PuAs (space group Fm3̄m) by r2SCAN-L (remark: doubtful: it includes the strain energy of another functional's geometry) → formation energy -1.4 eV/atom
Pt₃Ag (space group I4/mmm), magnesium substitutional on silver (Mg(Ag)), substituted fraction x = 1/8 by DFT-r2SCAN → lattice constant a 3.959 Å, lattice constant c 7.960 Å, mean distance from the doped site to its 12 nearest neighbours 2.771 Å, change in volume per atom -0.303 %